According to r²SCAN, orthorhombic CoTe2 [Pnnm] has a magnetization M of 0.3 Bohr magnetons per atom.

According to r²SCAN, LiMg2Tl [Fm-3m] has a r2SCAN plasma frequency of 4.05 eV, a line resistivity at 8 nm linewidth and 300 K (square cross-section, r2SCAN) of 61.5 μΩ·cm, a r2SCAN electron-phonon resistivity at 77 K in the Ziman approximation of 5.84 μΩ·cm, a temperature coefficient of the phonon-limited resistivity at 300 K in r2SCAN of 0.35 % per K, a τ_Drude (300 K, r2SCAN) of 10.2 fs and a maximum-to-minimum directional resistivity ratio from the r²SCAN functional of 1.

According to r2SCAN+rVV10, KIrTe2 [P-3m1] has an atomic volume of 28 Å3/atom.

According to HSE06, Tl2PbS2 [P-3m1] has a calculated Eg (direct) of 0.80 eV.

According to r²SCAN, KPdSn [P2_1/m] has a magnetization M of 0.0 Bohr magnetons per atom.

At the PBE level, CaPt2Ga2 [I4/mmm] shows a magnetization M of 0.0 Bohr magnetons per atom.

According to HSE06, Ag3VO4 [Pmn2_1] has a calculated Eg (direct) of 2.14 eV.

At the PBEsol level, anyuiite (AuPb2) shows a logarithmic average phonon frequency ω_log of 5.7 meV, a defect-free London length λL of 43 nm, a ξ_clean of 842 nm, a superconducting gap variation over the Fermi surface of 30 % and a product λ⟨ω²⟩ of EPC constant and mean square phonon frequency of 28 meV².

According to r²SCAN, Zr7F26 [Ibam] has an atomic volume of 15 Å3/atom.

According to HSE06, Zn3Be2Te5 [C2] has a magnetization M of 0.0 Bohr magnetons per atom.

At the PBE level, Ta2W5Ru [P4/mmm] shows a formation energy of -0.1 eV per atom.

At the r2SCAN+rVV10 level, KLi2TaS4 [I-42m] shows an atomic volume of 23 Å3/atom.